{"formula": "Zn3NiZr", "sg": "P21/m, monoclinic", "xc": "DFT-LDA", "density of states within about 0.2 eV of the Fermi level [states/eV per atom]": 0.587}
{"formula": "Pd2AgCu3", "case": "(101) film, about 8 Å thick ({310} on the underlying cubic axes), with Li for the outermost Cu", "xc": "DFT (PBEsol)", "density of states within about 0.2 eV of the Fermi level [states/eV per atom]": 0.360}
{"formula": "Nb2W2Mo", "sg": "Fmm2", "case": "(010) surface, 9.0 Å film", "xc": "r2SCAN meta-GGA", "density of states within about 0.2 eV of the Fermi level [states/eV per atom]": 0.723}
{"formula": "Fe3RhCo2", "sg": "P4/mmm", "xc": "HSE06 hybrid DFT", "density of states within about 0.2 eV of the Fermi level [states/eV per atom]": 0.198, "spin polarisation near the Fermi level [%]": 5.49, "largest spin moment on one atom [μB]": 3.490}
{"formula": "Y5CS5", "sg": "C2/m, monoclinic", "case": "(100) face, 11.5 Å thick film", "xc": "DFT (PBEsol)", "density of states within about 0.2 eV of the Fermi level [states/eV per atom]": 0.201}
{"formula": "Rh8Ir", "sg": "I4/mmm, tetragonal", "case": "(001) face, 5.7 Å thick film", "xc": "mTASK", "density of states within about 0.2 eV of the Fermi level [states/eV per atom]": 1.334}
{"formula": "Hf2TiN3", "sg": "P21/m", "case": "(100) surface, 10.8 Å film", "xc": "r2SCAN meta-GGA", "density of states within about 0.2 eV of the Fermi level [states/eV per atom]": 0.393}
{"formula": "Zn2IrMg", "sg": "I-4m2, tetragonal", "xc": "DFT (PBEsol)", "density of states within about 0.2 eV of the Fermi level [states/eV per atom]": 0.353, "mean Fermi velocity [10⁵ m/s]": 6.521}
{"formula": "Mg5Sb", "sg": "Cmmm", "case": "(100) surface, 6.6 Å film", "xc": "BEEF-vdW", "density of states within about 0.2 eV of the Fermi level [states/eV per atom]": 0.445}
{"formula": "Ga5Co2La", "sg": "Immm, orthorhombic", "case": "(100) face, 6.0 Å thick film", "xc": "r2SCAN+rVV10", "density of states within about 0.2 eV of the Fermi level [states/eV per atom]": 0.817}
{"formula": "HfZrBi", "sg": "Pnma", "case": "(100) surface, 11.2 Å film", "xc": "r2SCAN+SOC", "density of states within about 0.2 eV of the Fermi level [states/eV per atom]": 0.836}
{"formula": "Au3Ge2", "sg": "P-1, triclinic", "case": "(010) face, 10.5 Å thick film", "xc": "DFT-LDA", "density of states within about 0.2 eV of the Fermi level [states/eV per atom]": 0.418}
{"formula": "TaSi2C3", "sg": "P3m1, trigonal", "case": "(11-20) face, 4.2 Å thick film", "xc": "r2SCAN meta-GGA", "remark": "doubtful", "density of states within about 0.2 eV of the Fermi level [states/eV per atom]": 0.372}
{"formula": "Pd4Ti", "sg": "I4/m, tetragonal", "xc": "DFT-LDA", "density of states within about 0.2 eV of the Fermi level [states/eV per atom]": 0.994}
{"formula": "Sn5Sr", "sg": "Immm, orthorhombic", "case": "(010) face, 10.4 Å thick film", "xc": "DFT-LDA", "remark": "doubtful", "density of states within about 0.2 eV of the Fermi level [states/eV per atom]": 0.561}
{"formula": "Sn2Mg5", "sg": "Ibam, orthorhombic", "case": "(110) face, 13.1 Å thick film", "xc": "HSE06 hybrid DFT", "density of states within about 0.2 eV of the Fermi level [states/eV per atom]": 0.280}
{"formula": "Ni3CaSb2", "sg": "C2/m, monoclinic", "case": "(100) face, 21.3 Å thick film", "xc": "TASK", "density of states within about 0.2 eV of the Fermi level [states/eV per atom]": 0.624}
{"formula": "MnCo3Ga4", "sg": "P4/mmm", "case": "(110) surface, 3.9 Å film", "xc": "r2SCAN meta-GGA", "density of states within about 0.2 eV of the Fermi level [states/eV per atom]": 0.463, "spin polarisation near the Fermi level [%]": -41.72, "largest spin moment on one atom [μB]": 4.137}
{"formula": "SrHfB2C2", "sg": "P-3m1", "case": "(11-20) surface, 8.9 Å film", "xc": "r2SCAN meta-GGA", "density of states within about 0.2 eV of the Fermi level [states/eV per atom]": 0.298}
{"formula": "SnAlZn2Ba", "sg": "I4mm, tetragonal", "case": "(100) face, 6.9 Å thick film", "xc": "r2SCAN meta-GGA", "density of states within about 0.2 eV of the Fermi level [states/eV per atom]": 0.434}
{"formula": "ScAuIn", "sg": "P63/mmc", "case": "(10-10) surface, 8.3 Å film", "xc": "SOGGA", "density of states within about 0.2 eV of the Fermi level [states/eV per atom]": 0.654}
{"formula": "Pt2GdSi2", "sg": "P4/nmm, tetragonal", "xc": "BEEF-vdW", "density of states within about 0.2 eV of the Fermi level [states/eV per atom]": 0.543, "spin polarisation near the Fermi level [%]": -12.47, "largest spin moment on one atom [μB]": 6.755}
{"formula": "Ta3VW4", "sg": "P4/mmm", "case": "(110) surface, 9.0 Å film", "xc": "r2SCAN meta-GGA", "density of states within about 0.2 eV of the Fermi level [states/eV per atom]": 0.867}
{"formula": "Mg6RhBi2", "sg": "P-62m", "case": "(10-10) surface, 14.0 Å film", "xc": "r2SCAN meta-GGA", "density of states within about 0.2 eV of the Fermi level [states/eV per atom]": 0.198}
{"formula": "GaCuGe", "sg": "F-43m, cubic", "case": "(110) face, 10.2 Å thick film", "xc": "r2SCAN meta-GGA", "density of states within about 0.2 eV of the Fermi level [states/eV per atom]": 0.394}
{"formula": "MoPd3", "sg": "R-3m", "case": "(10-10) surface, 7.9 Å film", "xc": "r2SCAN+rVV10+SOC", "density of states within about 0.2 eV of the Fermi level [states/eV per atom]": 0.992}
{"formula": "InPt2Mg", "sg": "I4/mmm, tetragonal", "case": "(100) face, 6.2 Å thick film", "xc": "r2SCAN+rVV10", "density of states within about 0.2 eV of the Fermi level [states/eV per atom]": 0.406}
{"formula": "Cu3Ba2O5", "sg": "Cmmm, orthorhombic", "case": "(100) face, 7.9 Å thick film", "xc": "DFT (PBEsol)", "density of states within about 0.2 eV of the Fermi level [states/eV per atom]": 0.775}
{"formula": "NiPtBa2", "sg": "R3m, rhombohedral", "case": "(11-20) face, 4.3 Å thick film", "xc": "HSE06 hybrid DFT", "density of states within about 0.2 eV of the Fermi level [states/eV per atom]": 0.614, "spin polarisation near the Fermi level [%]": -4.74, "largest spin moment on one atom [μB]": 0.888}
{"formula": "CrWN2", "sg": "R3m", "case": "(11-20) surface, 7.1 Å film", "xc": "r2SCAN meta-GGA", "remark": "not the ground state", "density of states within about 0.2 eV of the Fermi level [states/eV per atom]": 0.326, "spin polarisation near the Fermi level [%]": 79.69, "largest spin moment on one atom [μB]": 3.129}
{"formula": "CaZn2AlSi", "sg": "I-4m2", "case": "(100) surface, 8.0 Å film", "xc": "rev-vdW-DF2", "remark": "doubtful", "density of states within about 0.2 eV of the Fermi level [states/eV per atom]": 0.373}
{"formula": "full-Heusler Co2CrGe", "xc": "WC", "density of states within about 0.2 eV of the Fermi level [states/eV per atom]": 0.598, "mean Fermi velocity [10⁵ m/s]": 2.080, "spin polarisation near the Fermi level [%]": 98.60, "largest spin moment on one atom [μB]": 2.065}